Relaxed structures from a DFT study of the gas-phase protolysis WCl5 + CH3CH2OH → W(CH3CH2O)Cl4 + HCl

They can include metastable forms and fragments. Learned potentials proposed many of the starting structures.

A free molecule (2 C, 4 Cl, 5 H, 1 O and 1 W atoms, doublet), relaxed in ωB97X-D3(BJ):
13
pbc="F F F"
W 0.363 1.714 -0.487
C 0.183 -1.729 0.679
H 1.042 -1.569 0.009
H 0.472 -1.46 1.706
H -0.076 -2.799 0.658
C -1.007 -0.915 0.221
H -1.887 -1.05 0.868
H -1.279 -1.129 -0.824
O -0.699 0.492 0.271
Cl 0.402 3.112 1.35
Cl 2.609 1.52 -0.335
Cl 0.474 0.441 -2.431
Cl -0.599 3.372 -1.684

The reactants' complex (2 C, 5 Cl, 6 H, 1 O and 1 W atoms, doublet), relaxed in ωB97X-D3(BJ):
15
pbc="F F F"
W 1.584 1.366 -0.388
Cl 0.573 1.364 -2.468
Cl 2.5 -0.684 -0.842
Cl 3.33 2.582 -1.095
Cl 0.236 3.07 0.256
Cl 2.383 1.192 1.796
C -1.966 -1.352 0.584
H -2.534 -2.126 0.046
H -2.64 -0.509 0.795
H -1.632 -1.789 1.54
C -0.792 -0.911 -0.263
H -0.099 -1.737 -0.488
H -1.107 -0.454 -1.209
O -0.045 0.132 0.42
H 0.207 -0.144 1.316
